Compound & Symmetry & experimental value & Functional & Result \\
\hline
orthorhombic TlNbK₆As₄ & Pnma & - & r2SCAN+rVV10 shifted to the HSE06 gap & long-wavelength refractive index 2.69; ε_∞ 7.22; n at 589 nm 3.58; birefringence Δn at long wavelengths 0.314; birefringence Δn at 589 nm 0.838; optical absorption edge at 1 μm⁻¹ (direct transitions only) 1.86 eV \\
orthorhombic Tm₂SrO₄ & Pnma & - & r2SCAN shifted to the HSE06 gap & long-wavelength refractive index 1.90; ε_∞ 3.60; n at 589 nm 1.93; birefringence Δn at long wavelengths 0.033; birefringence Δn at 589 nm 0.035; Abbe value 48 \\
SrAgSb & P63/mmc & - & r2SCAN+rVV10 shifted to the HSE06 gap & long-wavelength refractive index 3.49; ε_∞ 12.2; n at 589 nm 4.45; birefringence Δn at long wavelengths 0.534; birefringence Δn at 589 nm 0.231; optical absorption edge at 1 μm⁻¹ (direct transitions only) 1.02 eV \\
triclinic Ge₇Si₂₅ & P1 & - & r2SCAN shifted to the HSE06 gap & long-wavelength refractive index 3.40; ε_∞ 11.6; n at 589 nm 3.89; birefringence Δn at long wavelengths 0.007; birefringence Δn at 589 nm 0.017; optical absorption edge at 1 μm⁻¹ (direct transitions only) 2.55 eV \\
monoclinic CsCO₂N₆ & P2₁/c & - & r2SCAN shifted to the HSE06 gap & long-wavelength refractive index 1.70; ε_∞ 2.89; n at 589 nm 1.74; birefringence Δn at long wavelengths 0.246; birefringence Δn at 589 nm 0.269; Abbe value 27 \\
orthorhombic PbTl₂Br₄ & Pbam & - & r2SCAN+rVV10 shifted to the HSE06 gap & long-wavelength refractive index 2.18; ε_∞ 4.77; n at 589 nm 2.30; birefringence Δn at long wavelengths 0.061; birefringence Δn at 589 nm 0.075; Abbe value 14 \\
cubic SnNa₈P₄ & Fd-3m & - & r2SCAN shifted to the HSE06 gap & long-wavelength refractive index 2.49; ε_∞ 6.19; n at 589 nm 2.69; optical absorption edge at 1 μm⁻¹ (direct transitions only) 1.37 eV; calculated offset of the absorption onset above the band gap 0.05 eV; optical absorption edge at 10 μm⁻¹ (direct transitions only) 2.55 eV \\
rhombohedral NiPbSr₃O₆ & R-3c & - & r2SCAN+U shifted to the HSE06 gap & long-wavelength refractive index 2.08; ε_∞ 4.31; n at 589 nm 2.17; birefringence Δn at long wavelengths 0.157; birefringence Δn at 589 nm 0.178; optical absorption edge at 1 μm⁻¹ (direct transitions only) 2.87 eV \\
NaTlP2O6 & C2/c & - & r2SCAN shifted to the HSE06 gap & long-wavelength refractive index 1.70; ε_∞ 2.88; n at 589 nm 1.72; birefringence Δn at long wavelengths 0.026; birefringence Δn at 589 nm 0.026; Abbe value 40 \\
tetragonal Cu₂RaO₄ & I4₁/a & - & r2SCAN shifted to the HSE06 gap & long-wavelength refractive index 2.59; ε_∞ 6.71; n at 589 nm 3.33; birefringence Δn at long wavelengths 0.539; birefringence Δn at 589 nm 0.858; optical absorption edge at 1 μm⁻¹ (direct transitions only) 2.15 eV \\
orthorhombic Ag₃PTe₄ & Pmn2₁ & - & r2SCAN+rVV10 shifted to the HSE06 gap & long-wavelength refractive index 3.38; ε_∞ 11.4; n at 589 nm 3.29; birefringence Δn at long wavelengths 0.117; birefringence Δn at 589 nm 0.501; optical absorption edge at 1 μm⁻¹ (direct transitions only) 0.69 eV \\
melilite-type MnBa₂Ge₂O₇ & - & - & r2SCAN+U shifted to the HSE06 gap & long-wavelength refractive index 1.75; ε_∞ 3.05; n at 589 nm 1.77; birefringence Δn at long wavelengths 0.022; birefringence Δn at 589 nm 0.022; Abbe value 42 \\
monoclinic PaK₂S₃ & C2/m & - & r2SCAN+rVV10 shifted to the HSE06 gap & long-wavelength refractive index 2.05; ε_∞ 4.18; n at 589 nm 2.13; birefringence Δn at long wavelengths 0.085; birefringence Δn at 589 nm 0.099; optical absorption edge at 1 μm⁻¹ (direct transitions only) 2.40 eV \\
monoclinic C₁₂H₁₀N₂O & Pc & - & r2SCAN+rVV10 shifted to the HSE06 gap & long-wavelength refractive index 1.84; ε_∞ 3.38; n at 589 nm 1.90; birefringence Δn at long wavelengths 0.251; birefringence Δn at 589 nm 0.288; Abbe value 16 \\
orthorhombic MgP₂ & Cmce & - & r2SCAN shifted to the HSE06 gap & long-wavelength refractive index 3.17; ε_∞ 10.1; n at 589 nm 3.72; birefringence Δn at long wavelengths 0.160; birefringence Δn at 589 nm 0.199; optical absorption edge at 1 μm⁻¹ (direct transitions only) 1.86 eV \\
cubic Li₄Be₃As₃O₁₂Cl & P-43n & - & r2SCAN shifted to the HSE06 gap & long-wavelength refractive index 1.62; ε_∞ 2.62; n at 589 nm 1.63; Abbe value 61; optical absorption edge at 1 μm⁻¹ (direct transitions only) 6.63 eV; calculated offset of the absorption onset above the band gap 0.02 eV \\
Tl2CeF6 & Immm & - & r2SCAN shifted to the HSE06 gap & long-wavelength refractive index 1.83; ε_∞ 3.37; n at 589 nm 1.94; birefringence Δn at long wavelengths 0.074; birefringence Δn at 589 nm 0.112; optical absorption edge at 1 μm⁻¹ (direct transitions only) 2.83 eV \\
trigonal CoCeKF₆ & P-31c & - & r2SCAN+U shifted to the HSE06 gap & long-wavelength refractive index 1.43; ε_∞ 2.04; n at 589 nm 1.44; birefringence Δn at long wavelengths 0.038; birefringence Δn at 589 nm 0.039; Abbe value 85 \\
Mg14TiVO16 & P4/mmm & - & r2SCAN+U shifted to the HSE06 gap & long-wavelength refractive index 1.78; ε_∞ 3.18; n at 589 nm 1.81; birefringence Δn at long wavelengths 0.026; birefringence Δn at 589 nm 0.036; optical absorption edge at 1 μm⁻¹ (direct transitions only) 3.40 eV \\
tetragonal MoCaO₄ & I4₁/amd & MoCaO4 (powellite, I41/a): size of the birefringence = 0.011 (at 589 nm); MoCaO4 (powellite, tetragonal, I41/a): refractive index = 1.974 (at 589 nm) & r2SCAN shifted to the HSE06 gap & long-wavelength refractive index 1.93; ε_∞ 3.71; n at 589 nm 1.97; birefringence Δn at long wavelengths 0.105; birefringence Δn at 589 nm 0.113; Abbe value 32 \\
monoclinic InMnBrCl₂ & P2₁/m & - & r2SCAN+U+rVV10 shifted to the HSE06 gap & long-wavelength refractive index 2.02; ε_∞ 4.06; n at 589 nm 2.10; birefringence Δn at long wavelengths 0.075; birefringence Δn at 589 nm 0.093; Abbe value 16 \\
rhombohedral YI₃ & R-3 & - & r2SCAN+rVV10 shifted to the HSE06 gap & long-wavelength refractive index 2.09; ε_∞ 4.36; n at 589 nm 2.18; birefringence Δn at long wavelengths 0.025; birefringence Δn at 589 nm 0.033; Abbe value 15 \\
monoclinic HfCu₂Te₂Se & C2/m & - & r2SCAN shifted to the HSE06 gap & long-wavelength refractive index 3.47; ε_∞ 12.0; n at 589 nm 3.49; birefringence Δn at long wavelengths 0.641; birefringence Δn at 589 nm 0.810; optical absorption edge at 1 μm⁻¹ (direct transitions only) 0.82 eV \\
trigonal RhNaSe₂ & P-3m1 & - & r2SCAN shifted to the HSE06 gap & long-wavelength refractive index 3.24; ε_∞ 10.5; n at 589 nm 4.94; birefringence Δn at long wavelengths 0.565; birefringence Δn at 589 nm 1.231; optical absorption edge at 1 μm⁻¹ (direct transitions only) 1.81 eV \\
SnMo(PO4)2 & C2/m & - & r2SCAN+U shifted to the HSE06 gap & long-wavelength refractive index 1.97; ε_∞ 3.90; n at 589 nm 2.06; birefringence Δn at long wavelengths 0.123; birefringence Δn at 589 nm 0.187; optical absorption edge at 1 μm⁻¹ (direct transitions only) 2.28 eV \\
monoclinic VRb₂Cl₄F₂ & C2/m & - & r2SCAN+U+rVV10 shifted to the HSE06 gap & long-wavelength refractive index 1.73; ε_∞ 2.99; n at 589 nm 1.77; birefringence Δn at long wavelengths 0.095; birefringence Δn at 589 nm 0.119; Abbe value 22 \\
Gd2CdS4 & Fd-3m & - & r2SCAN+rVV10 shifted to the HSE06 gap & long-wavelength refractive index 2.38; ε_∞ 5.68; n at 589 nm 2.56; optical absorption edge at 1 μm⁻¹ (direct transitions only) 2.87 eV; calculated offset of the absorption onset above the band gap 0.88 eV; optical absorption edge at 10 μm⁻¹ (direct transitions only) 3.55 eV \\
orthorhombic PtCs₃O₂ & Pnnm & - & r2SCAN+rVV10 shifted to the HSE06 gap & long-wavelength refractive index 2.05; ε_∞ 4.19; n at 589 nm 1.91; birefringence Δn at long wavelengths 0.065; birefringence Δn at 589 nm 0.130; optical absorption edge at 1 μm⁻¹ (direct transitions only) 1.65 eV \\
orthorhombic MgGdRbTe₃ & Cmcm & - & r2SCAN+rVV10 shifted to the HSE06 gap & long-wavelength refractive index 2.42; ε_∞ 5.87; n at 589 nm 2.66; birefringence Δn at long wavelengths 0.133; birefringence Δn at 589 nm 0.241; optical absorption edge at 1 μm⁻¹ (direct transitions only) 2.62 eV \\
monoclinic C₄H₁₂N₂S₂Zn & C2/c & - & r2SCAN+rVV10 shifted to the HSE06 gap & long-wavelength refractive index 1.75; ε_∞ 3.06; n at 589 nm 1.78; birefringence Δn at long wavelengths 0.049; birefringence Δn at 589 nm 0.051; Abbe value 37 \\
LaPS4 & P21/c & - & r2SCAN+rVV10 shifted to the HSE06 gap & long-wavelength refractive index 2.26; ε_∞ 5.10; n at 589 nm 2.36; birefringence Δn at long wavelengths 0.116; birefringence Δn at 589 nm 0.136; Abbe value 18 \\
cubic MgPbCs₂I₆ & Fm-3m & - & r2SCAN+rVV10 shifted to the HSE06 gap & long-wavelength refractive index 2.09; ε_∞ 4.35; n at 589 nm 2.21; Abbe value 11; optical absorption edge at 1 μm⁻¹ (direct transitions only) 3.24 eV; calculated offset of the absorption onset above the band gap 0.44 eV \\